{"compound": "NiTeSe", "space_group": "P3m1", "system": "neutral Te vacancy (V(Te)), calculated in a cell of 27 atoms", "method": "r2SCAN+D3(BJ)", "D(E) averaged from about 0.4 eV below to about 0.4 eV above EF [states/eV per atom]": 0.524}
{"compound": "β-Ge3N4", "system": "Ge-site Ga (Ga(Ge)), substitution level 1/12", "method": "PBE+D3", "remark": "doubtful: the moment doesn't fit the electron count, so bands are partly filled on this k-mesh", "net magnetic moment of the simulation cell (spin only) [μ_B]": 0.853, "maximum local spin moment [μ_B]": 0.093}
{"compound": "ordered HfSe1.5S0.5", "system": "2D slab", "method": "PBE", "E_vac − E_CBM [eV]": 5.0}
{"compound": "(110) beta-Y2Si2O7 surface", "space_group": "C2/m", "system": "5.4 Å thick", "method": "PET-MAD-S 1.6 (machine-learned potential)", "surface formation energy [J/m^2]": 1.3}
{"compound": "(0001) ordered Hf0.25Ti0.75 surface", "space_group": "P63/mmc", "system": "4.7 Å thick", "method": "r2SCAN", "D(E) averaged from about 0.2 eV below to about 0.2 eV above EF [states/eV per atom]": 1.645}
{"compound": "ScNi2", "space_group": "Fd-3m", "system": "Lu substituting for Sc, 1 in 8", "method": "SevenNet-0 (machine-learned potential)", "substitutional energy [eV]": 0.1}
{"compound": "TiSiC2", "space_group": "Cm", "system": "As substituting for C (site 3 of 10), 1 in 20", "method": "PET-OMat-S (machine-learned potential)", "substitutional energy [eV]": 1.8}
{"compound": "TiFe3N", "space_group": "Pm-3m", "method": "rSCAN", "remark": "doubtful", "calculated bandgap energy [eV]": 0.0}
{"compound": "ordered Sc0.75Al0.25N", "space_group": "P4/mmm", "system": "neutral O in an interstitial position (O(i)), calculated in a cell of 32 atoms", "method": "HSEsol", "calculated largest gap near EF [eV]": 1.124, "calculated gap between the highest occupied and lowest unoccupied levels [eV]": 1.124}
{"compound": "hexagonal-diamond Ge", "system": "substitutional Sn atom (Sn(Ge)), substitution level 1/36", "method": "r2SCAN", "remark": "doubtful: it includes the strain energy of another functional's geometry", "substitutional energy [eV]": 0.3}
{"compound": "Sr2CaO3", "space_group": "P-3m1", "system": "O-site N (N(O)) (next to 3 Ca and 3 Sr), 16.7% N doping, in-plane biaxial strain of -2.4%, (0001) orientation (pseudocubic {111})", "method": "PBE", "remark": "doubtful", "maximum local spin moment [μ_B]": 0.630}
{"compound": "MnB2", "space_group": "P6/mmm", "system": "neutral O in an interstitial position (O(i)), calculated in a cell of 24 atoms", "method": "WC", "remark": "doubtful: differences from other cells or methods may come from unequal k-meshes, smearings or other settings", "maximum local spin moment [μ_B]": 2.080}